Crystal	Symmetry	Case	Functional	Remark	Calculated E_gap [eV]
CO2	P42/mnm	started as P42/mnm	PBEsol+D3(BJ)	doubtful: the pseudopotential, basis or grid may have caused an error	7.8
NaHgS	C2/m, no. 12	-	GGA-PBEsol	-	1.7
HfZrMoTiO8	P222, no. 16	ε_[010] = +1.6%, uniaxial	sX-LDA	-	2.1
Nb2WSi3C6	P3m1, no. 156	uniaxial ε_[1-100] = +2%, ε⊥ = 0	r²SCAN	-	0.0